1. the reaction CHCHCHC* + O* → CCHCHC* + OH* on Ru(0001): rev-vdW-DF2 (remark: this method missed its lab check) activation barrier from the separately adsorbed reactants 1.49 eV
2. the reaction MoO2I2* + Al* → MoO2I* + AlI* on Mo(321) precovered with 5.4 Al per nm², 1.11 nm² cell: rev-vdW-DF2 (remark: this method missed its lab check on clean surfaces' barriers; it may split as it lands) activation barrier from the separately adsorbed reactants 0.16 eV